Simulation summary

At the r2SCAN+rVV10 level, a W atom (in C6O5W; bonded to 6 C, and to Al of the surface) of reacted W(CO)6 (split into C6O5W (on Al) and O (on Al)) on clean Al(111) (coverage 0.91 × 10¹⁴ cm⁻²) (remark: other products may be lower) shows a shortest W–C bond of 2.00 angstrom, a longest W–C bond length of 2.34 angstrom, a r(W_ads–Al_surf) of 2.77 angstrom and a perpendicular height above the outermost heavy atom of the adsorbate-free substrate of 3.4 angstrom.